First-principles data

When LaCd2SnGe in I4mm (on the lattice of LaAg2SnGe) is calculated with HSE06, the density of states within about 0.2 eV of the Fermi level is 0.328 states/eV per atom.